First-principles data

According to r²SCAN+rVV10, the monoclinic Rb₄NaVWO₄F₈(110) surface (Cm, #8) has a specific surface energy of 0.30 J/m2.
According to r2SCAN, the orthorhombic EuSc₄O₆(013) surface (Cmcm, #63) has a specific surface energy of 1.09 J/m2.